Computed values

crystal	symmetry	functional	bulk modulus [GPa]
tetragonal Sr4AgZn	P4/mmm	DFT-r2SCAN	18